Ti2NbPd(110) surface in P4/mmm, 4.5 Å thick
functional: r²SCAN
average nearest-neighbor distance ⟨d_NN⟩: 2.608 angstrom
distance between the top and bottom atomic planes of the slab: 2.244 angstrom
smallest interatomic separation: 2.606 angstrom

Hf2ZrCo3 in P4/mmm, (110) surface, 4.4 Å film
functional: PBEsol
work function: 3.80 eV

V3Ru in Cmcm
functional: r²SCAN
DOS within ~0.4 eV of E_F: 0.656 states/eV per atom

TiNiSnS3, substitutional Bi impurity at the Sn site in a sheet, 1-in-6 replacement
functional: LDA
DOS within ~0.4 eV of E_F: 0.416 states/eV per atom

TiMo7 in P4/mmm, V substituting for Mo (site 2 of 4), 1 in 28
functional: r2SCAN+SOC
energy of substitution: -0.12 eV

CaLa4Te5(110) surface in I4/mmm, 12.7 Å thick
functional: LDA
calculated bandgap: 0.00 eV

ZrAuGa in Pnma
functional: PBEsol
mean atomic volume: 17.6 Å³/atom

V2MoMn in Pmma
functional: mBEEF
DOS within ~0.4 eV of E_F: 0.585 states/eV per atom

Mo
functional: BEEF-vdW
DOS within ~0.4 eV of E_F: 0.713 states/eV per atom

TaV5W4(101) surface in P4/mmm, 9.0 Å thick
functional: r²SCAN
average nearest-neighbor distance ⟨d_NN⟩: 2.569 angstrom
distance between the top and bottom atomic planes of the slab: 8.296 angstrom
smallest interatomic separation: 2.496 angstrom

ordered MgGeSb1.5As0.5 in C2
functional: PET-OMat-S+D3(BJ) (machine-learned potential)
E_form: -0.04 eV/atom

Y6PtIn2 in P-62m, substitutional Pb impurity at the In site, 1-in-6 replacement
functional: PBEsol
DOS within ~0.4 eV of E_F: 1.321 states/eV per atom

Au3Cu13 in Amm2, neutral B interstitial, cell size N_atoms = 32
functional: PBEsol
DOS within ~0.4 eV of E_F: 0.297 states/eV per atom

NbMo4PtAl2 in Pm
functional: PBEsol
mean atomic volume: 15.3 Å³/atom

GeSi11 in C222, substitutional Bi impurity at the Ge site, 1-in-4 replacement
functional: optB88-vdW
remark: doubtful: it includes the strain energy of another functional's geometry
energy of substitution: 1.77 eV

Pd2CoNiSn8 in I4/mmm
functional: r²SCAN
mean atomic volume: 21.2 Å³/atom

ordered Hf0.6Zr0.4Se1.4Te0.6 in P3m1, substitutional I impurity at the Se site (site 6 of 7), 1-in-21 replacement
functional: rVV10
energy of substitution: 0.29 eV

LaCuS2(100) surface in Pnma, 7.2 Å thick
functional: r²SCAN
calculated smallest valence-to-conduction band gap at the same k-point: 2.055 eV

GdNbO4 in P2/c
functional: HSE06
largest local spin magnetic moment μ_spin: 6.843 Bohr magnetons

Mn3Ni2(110) surface in P4/mmm, 7.8 Å thick
functional: r²SCAN
net spin moment: 2.68 Bohr magnetons per atom

Ga5NAs4 in Imm2
functional: PET-OMAD-S (machine-learned potential)
Debye temperature from elastic constants: 340.4 K

LaIrPtSi2 in P4/nmm
functional: N12-SX
calculated bandgap: 0.00 eV

ordered Sn0.0625Ge0.75Si0.1875 in P3m1, neutral vacant Ge site (site 11 of 12), cell size N_atoms = 64
functional: optB86b-vdW
calculated HOMO-LUMO gap: 0.000 eV

Tl2Cu2ZrS4(010) surface in C2/m, 3.7 Å thick
functional: HSE06
calculated smallest valence-to-conduction band gap at the same k-point: 1.814 eV